gas-phase dissociative ionization e⁻ + GaMe(NH2) → GaMe + NH2⁺ + 2 e⁻ | ωB97M-V//ωB97X-D3(BJ) (remark: not checked against measurements) | reaction threshold energy from thermochemistry at 0 K: 13.16 eV
α-quartz SiO2(0001) with 9.7 geminal silanols per nm², ordered monolayer of the aminosilane C22H49NSi (O-H* + R-SiMe2(NMe2) → O-SiMe2R* + HNMe2, R = octadecyl), 1.95 molecules per nm², 2 per cell | rev-vdW-DF2 (remark: this kind of calculation missed its lab check) | z_max(molecules) − z_max(uncoated surface), excluding H atoms: 10.8 angstrom
dissociative ionization of gas-phase GeCl3(NSi2H6) by electron impact to give GeCl2(NSi2H6)⁺ + Cl + 2e⁻ | ωB97M-V//ωB97X-D3(BJ) (remark: not checked against measurements) | reaction threshold energy from thermochemistry at 0 K: 11.44 eV
elementary step SiBrCl2* + * → SiBrCl* + Cl* on tetragonal MoSi2(112) with Si termination | rev-vdW-DF2 (remark: the saddle is mainly another motion than the bond's breaking) | chlorine-silicon distance in the activated complex (bond being broken): 2.22 angstrom | imaginary frequency of the transition state (magnitude, rigid slab): 6 cm-1 | net atomic Bader charges summed over the adsorbate in the transition state: -0.44 e | ZPE correction to the forward barrier: -0.02 eV
gas-phase reaction B(NHMe)3 → B(NHMe)2 + NHMe | a collision-limit estimate on ωB97M-V//PBE0-D3(BJ) (remark: not checked against measurements) | log10(k∞,max/s⁻¹) at 200 °C: -35.1 | log10(k∞,max/s⁻¹) at 300 °C: -25.5 | log10(k∞,max/s⁻¹) at 400 °C: -18.8
amorphous 3:1:2 indium-gallium-zinc oxide, O atom (bonded to 2 In and 1 Zn; to 2 In and 2 Zn without the defect; 2.88 Å from the defect) at an O vacancy holding two H (charge 0; as two H on metals; the missing O was bonded to 2 In and 1 Ga; nearest metals In at 1.8 Å, Ga at 2.1 Å, In at 2.4 Å, Ga at 3.1 Å and Zn at 3.4 Å) | LAK on r²SCAN geometries (remark: such values missed their lab check; a learned potential made the glass; includes a lasting rearrangement of the glass; the sign means little, as η is near 1) | C_Q (e²qQ/h) of ¹⁷O: 4.62 MHz
distorted form of the adsorbate-free c-TaN(100) surface, Xe atom (bonded to Ta of the surface) of reacted XeF2 (split into Xe (on Ta) and 2 × F (on Ta)), adsorbate coverage of 0.65 per nm² | RPBE ΔSCF on r²SCAN+rVV10 geometries (remark: its lab check passed, but had no case like this; the thin slab distorts; the surface is metastable, as it has a lower form; the slab is probably too thin, so it may be 0.4 eV off; other products may be lower) | Xe 3d5/2 BE (vs. EF, one-point calibration to experiment): 671.37 eV
InAl7N8 (space group Cm), carbon in an interstitial position, ordered alloy | DD-RSH-CAM (remark: a lower state may be missing; this method missed its lab check) | q_max (stable charge states): 4 e | lowest stable charge state q: -2 e
sandwich of non-crystalline Al2O3 between tungsten (110) slabs enriched in oxygen by 6.2 atoms per nm², mean line of the regular W atoms inside the electrode in a stack | LAK ΔSCF on r²SCAN geometries (remark: one small model of the interface; the stack has a lower, rebuilt form) | W 4f7/2 BE (vs. EF, calibrated to one measured line): 31.19 eV
low-density amorphous InGaZnO4 (4.75 g/cm³), O atom (bonded to 3 In; 3.35 Å from the defect) at an O vacancy (charge +2; the missing O was bonded to 3 In; nearest metals In at 2.2 Å, In at 2.3 Å, In at 2.6 Å, Ga at 3.3 Å and Zn at 3.7 Å) | DFT (r2SCAN) (remark: such values missed their lab check; a learned potential made the glass; includes a lasting rearrangement of the glass) | C_Q (e²qQ/h) of ¹⁷O: 5.88 MHz | asymmetry parameter of the nuclear quadrupole interaction: 0.81
amorphous In-Ga-Zn oxide (In:Ga:Zn = 2:1:1), O atom (bonded to 2 In and 2 Zn; 2.44 Å from the defect) at an O vacancy holding two H (charge 0; as two H on metals; the missing O was bonded to 1 In, 1 Ga and 2 Zn; nearest metals In at 1.9 Å, Ga at 2.0 Å, Zn at 2.1 Å, Zn at 2.2 Å and Zn at 3.6 Å) | HSE06 on r²SCAN geometries (remark: such values missed their lab check; a learned potential made the glass) | C_Q (e²qQ/h) of ¹⁷O: -1.90 MHz
W (110), bare, reaction MoOCl4 → MoOCl3* + Cl* at a full inhibitor layer of pyridine (bound by pyridine → C5H4N* + ½ H2; 4.7 per nm²), lateral cell area: 1.48 nm² | r²SCAN+rVV10 (remark: not checked against measurements; the inhibitors move aside, over an unknown barrier) | final-state energy with products adsorbed, relative to reactants at infinite separation: -1.53 eV
HF adsorbed on fluorinated rutile TiO2(110) with 5.2 terminal and 5.2 bridging F per nm², intact molecule, surface coverage 0.87 nm^-2 | r²SCAN+rVV10 (remark: the surface is metastable, as it has a lower form) | E_def,surf: 0.05 eV | adsorbate strain energy (distortion/interaction analysis): 0.00 eV | interaction energy of the deformed adsorbate and surface: -0.35 eV | ΔEc,nl on adsorption (nonlocal dispersion term): -0.08 eV | adsorption ΔZPE: 0.06 eV | highest normal-mode wavenumber of the adsorbate in the harmonic approximation: 3876 cm-1
freestanding (11-20)-oriented film of wurtzite ZnO (P63mc, 10 cation layers thick), 1 substitutional (NH)_O per 29 Å² of each surface | LDA on r²SCAN+rVV10 geometries (remark: not checked against measurements; sensitive to the arrangement of H) | absolute vacuum-level difference between the two surfaces: 0.01 eV
pseudomorphic Ru/TiC(100) with a clean substrate surface | rev-vdW-DF2 (remark: the same calculation in r2SCAN+rVV10 missed its lab check on wetting) | energy cost per film atom of growing monolayer 1 from strain-free bulk metal (negative when wetting is favoured): 1.16 eV | ΔEf (ML 2) per atom vs. unstrained bulk metal: 0.03 eV | ΔEf (ML 3) per atom vs. unstrained bulk metal: 0.67 eV | energy per unit area to cover the bare substrate with one monolayer taken from the bulk metal: 2.00 J m⁻² | first-layer binding energy per atom with respect to isolated gas-phase atoms (positive if bound): 6.00 eV
wurtzite-structure (B4) CoO(0001) with 5.7 bridging OH per nm², standing in for the native oxide of cobalt, reaction [C4H9S]* + MoCl5 → Cl* + [C4H9S]MoCl4 at a full inhibitor layer of butanethiol (bound by BuSH + OH* → C4H9S* + H2O; 5.7 per nm²), less one molecule per cell,, 1.40 nm² surface unit cell, gas-phase pressure of 10 Pa | transition-state theory on optB88-vdW//r²SCAN+rVV10 (remark: not checked against measurements; in the adsorbed product the ligand only bridges to the surface; other bonds change too; this method nearly closes the oxide's gap; with estimated vibrations) | Arrhenius activation energy for desorption of the gaseous product at 400 °C: 1.31 eV | log10 of the first-order rate constant for desorption of the gaseous product in s⁻¹ at 400 °C: 9.4
pre-reaction complex of the gas-phase ligand exchange SiHCl3 + AlI3 → SiHCl2I + AlClI2, total electron spin 0 | ωB97M-V//ωB97X-D3(BJ) (remark: not checked against measurements) | enthalpy change from the free reactants at 298 K: -29.8 kJ mol⁻¹
GeSi3 (space group P-4m2), Rh on Si's site, an ordered alloy, on the 1c site with 4 Si neighbours at a mean 2.36 Å | DFT (r2SCAN) (remark: may be far off, from a poor partition) | Bader charge on Rh for defect charge state q = +1: -1.35 e | Bader charge on Rh for defect charge state q = 0: -1.38 e | Bader charge on Rh for defect charge state q = -1: -1.42 e
aqueous Si(CH3)(OH)2-NHSiH3 + HF reaction (Si–N cleavage, SiCN cluster model), 3 extra explicit H2O, [etchant] = 1 M, associative pathway | LC-ωPBE-D3(BJ)/SMD//B3LYP-D4 (remark: this method missed its lab check) | reactant-complex free energy at 25 °C, referenced to the free reactants: 28.6 kJ mol⁻¹ | activation free energy from the separated reactants to the first transition state (Si–F bond formation) at 25 °C: 50.8 kJ mol⁻¹ | free energy ΔG of the reaction intermediate referenced to infinitely separated reactants (adduct, 25 °C): 0.3 kJ mol⁻¹ | ΔG of TS2 vs. separated reactants (Si–N cleavage, 25 °C): 10.1 kJ mol⁻¹ | G(product complex) − G(separated reactants) at 25 °C: -28.6 kJ mol⁻¹
bare β-Si3N4(10-10), surface Si atom (bonded to 3 N, and to C of the adsorbate; 0.5 Å above the adsorbate-free surface's top heavy atom) beside reacted AlMe2Cl (split into CH3Al (on N), CH3 (on Si) and Cl (on Si)), coverage 0.76 per nm² | r²SCAN+rVV10 (remark: other products may be lower) | smallest bond length d(Si–N): 1.72 angstrom | largest bonded Si–N distance: 1.79 angstrom | distance from surface Si to the bonded C atom of the adsorbate: 1.84 angstrom
superlattice of alternating (111) layers of perovskite SrTiO3 and CaTiO3, 3 and 1 cation planes in turn, stress-free, space group R3, pseudocubic axes a ≤ b ≤ c | DFT (PBEsol) (remark: the same calculation in PBEsol on the r2SCAN+rVV10 structure missed its lab check) | a-axis high-frequency permittivity ε∞: 6.03 | ion-clamped dielectric constant along b: 6.03 | optical permittivity ε∞ along c: 6.06
gas-phase reaction between PtCl2(CO)2 and CH3 yielding PtCl(CO)2 and CH3Cl by abstraction | r²SCAN-D4//ωB97X-D3(BJ) (remark: the same calculation in ωB97M-V missed its lab check on activation energies; strong spin-orbit coupling is left out) | ΔH‡ (298 K, doublet path, vs. separated reactants): 48.2 kJ mol⁻¹
scandium and vanadium co-doped tetragonal-phase ZrO2 (P42/nmc), at 9.38% and 9.38% of cation sites, respectively, no applied stress, one SQS realization with cell contents Zr26Sc3V3O64 | DFT (r2SCAN) (remark: not checked against measurements; the cell is held, and may deform if free) | tr(ε∞)/3: 5.17
CH3CH(CH3)C(CH3)CH3 adsorbate on Ru(10-11) | rev-vdW-DF2 | closest C(ads)–Ru(surf) contact: 2.18 angstrom | closest H(ads)–Ru(surf) contact: 1.79 angstrom | d_max(C-C) within the adsorbate: 1.53 angstrom | r(C–H) within the adsorbate: 1.29 angstrom
amorphous In-Ga oxide (In:Ga = 1:1), In atom (bonded to 5 O; 2.52 Å from the defect) at an O vacancy holding one H (charge +1; as H on metal; the missing O was bonded to 3 In; nearest metals In at 2.0 Å, In at 2.2 Å, In at 2.5 Å, Ga at 3.4 Å and In at 3.4 Å) | DFT (r2SCAN) (remark: not checked against measurements; a learned potential made the glass; without the cell's charged background, about 0.2 eV higher per unit of positive charge; with the core hole its sign may differ) | In 1s binding energy shift without final-state effects, relative to the In average in the defect-free film: -0.16 eV | In 1s binding energy shift without final-state effects, relative to the same atom in the absence of the defect: 0.20 eV
CH3O* → CH3* + O* on Rh(111) | harmonic transition-state theory on rev-vdW-DF2 (remark: this method missed its lab check on barriers) | log10 kf(200 °C) in s⁻¹: -0.5 | log10 kf(300 °C) in s⁻¹: 1.9 | log10 kf(400 °C) in s⁻¹: 3.6 | log10(k_rev/s⁻¹) at 300 °C, per site at unit coverages: -1.5
bare RuAl (110) substrate, F atom (in F4W; bonded to W; one of 2 alike) of reacted WF6 (split into F4W (on Al and Ru) and 2 × F (on Al and Ru)), adsorbate coverage of 1.00 per nm² | r²SCAN ΔSCF on r²SCAN+rVV10 geometries (remark: its lab check passed, but had no case like this; other products may be lower) | F 1s BE (vs. EF, one-point calibration to experiment): 684.67 eV
bare Mo(110), Mo(CO)6 adsorbed on a full inhibitor layer of isopropanol (bound by iPrOH → C3H7O* + ½ H2; 3.9 per nm²), 1.54 nm² cell, gas at 10 Pa | transition-state theory on optB88-vdW//r²SCAN+rVV10 (remark: not checked against measurements; with estimated vibrations) | base-10 logarithm of the equilibrium fractional coverage of the intact adsorbate at 250 °C, without reactions: -8.5
amorphous Al2O3 surface with an OH density of 7.2 nm⁻², reaction O-H* + MoO2Cl2 → O-MoO2Cl* + HCl at a full inhibitor layer of methanethiol (bound by MeSH + OH* → CH3S* + H2O; 4.5 per nm²), less one molecule per cell,, lateral cell area: 1.11 nm² | optB88-vdW//r²SCAN+rVV10 (remark: not checked against measurements; an unconfirmed saddle; one patch of a glass that a learned potential made; the slab has a lower form) | transition-state energy relative to the separated reactants: -0.02 eV | activation energy from the adsorbed state: 1.35 eV
Ge(111) surface with each topmost Ge atom bonded to one H atom, etch step (*Ge)3GeH + CF2(g) → (*Ge)2GeH-CF2-*Ge (CF2 inserting into the Ge-Ge back bond), periodic slab with a lateral area of 1.25 nm² | r²SCAN+rVV10 | barrier ZPE correction (referenced to the adsorbed initial state): 0.04 eV | zero-point vibrational energy (ZPVE) contribution to the transition state energy relative to isolated reactants: 0.05 eV | zero-point energy correction to the adsorption energy prior to reaction: 0.02 eV | zero-point vibrational energy (ZPVE) contribution to the reaction energy from isolated reactants to product: 0.10 eV
adsorbed Ta(CH3)3Cl2 + adsorbed H → adsorbed Ta(CH3)2Cl2 + adsorbed CH4 on Si-terminated TaSi2(10-12) | harmonic transition-state theory on optB88-vdW//rev-vdW-DF2 (remark: the same calculation in rev-vdW-DF2 missed its lab check on barriers) | lg(kf/s⁻¹) at 200 °C, site-normalised, unit coverages: 5.4 | lg(kf/s⁻¹) at 300 °C, site-normalised, unit coverages: 6.9 | lg(kf/s⁻¹) at 400 °C, site-normalised, unit coverages: 7.9
ion-pair dissociation of gaseous Cu(C2H4) into Cu⁻ and C2H4⁺ by electron impact | CCSD(T)//ωB97X-D3(BJ) (remark: not checked against measurements) | reaction threshold energy from thermochemistry at 0 K: 9.51 eV